[PET-OMat-S (machine-learned potential)] ZrZnIn2 [P4/mmm]: formation energy = -0.3 eV/atom
[rVV10] Cd2SnTe6Zn3 [#156]: formation energy = -0.3 eV/atom
[r2SCAN] Ba2InNa [#225]: formation energy = -0.3 eV/atom
[HSE06] LiMg2Zr2 [#139] (remark: doubtful: it relaxed to a cell whose proportions differ from the given one's by over 8%): formation energy = 0.2 eV/atom
[PBEsol] AuCsF6Zr [#5]: formation energy = -2.7 eV/atom
[PBEsol] Br3Na [#2] (remark: doubtful: it relaxed to a cell whose proportions differ from the given one's by over 8%): formation energy = -0.9 eV/atom
[MACE-MPA-0 (machine-learned potential)] CoGe4Mn2NiY2 [#21]: formation energy = -0.6 eV/atom
[LDA] AgLiO4ThTl2 [#8] (remark: doubtful: it includes the strain energy of another functional's geometry): formation energy = -1.9 eV/atom
[r2SCAN] C3O8Si [#5]: formation energy = -1.4 eV/atom
[PET-OMAD-S (machine-learned potential)] AlCuRu2 [#123]: formation energy = -0.1 eV/atom
[PET-OMAD-S (machine-learned potential)] AsCdPPb [#160]: formation energy = 0.1 eV/atom
[r2SCAN] B2Ba2CaO6 [#166]: formation energy = -3.1 eV/atom